bcc Ti was studied in SCAN, where its density of states N(E) averaged over approximately E_F ± 0.2 eV equals 2.091 states/eV per atom and its average Fermi velocity equals 3.208 10⁵ m/s.
hexagonal GePt6Si2 in P-6 was studied in r²SCAN, where its average volume per atom equals 14.9 Å3/atom.
In3P2As in Cm was studied in r²SCAN, where its orientationally averaged effective hole mass (harmonic average) equals 0.159 m_e.
Within GGA-PBEsol, monoclinic Al7GaP8 in Pm is found to have an E_form of -0.55 eV per atom.